Calculated properties

Calculations on a neutral Hf vacancy (site 3 of 3) in Hf3TaS7Se [P3m1] (36-atom cell, from the pure elements) with r2SCAN meta-GGA (remark: doubtful: it includes the strain energy of another functional's geometry) yield a formation enthalpy of 7.60 eV.